Simulation summary

compound, space group, system, theory, surface energy σ [J/m²]
(101̄0)-oriented hexagonal ReO₃ surface, P6/mmm, 6.2 Å thin film, MACE-MPA-0 (machine-learned potential), 1.0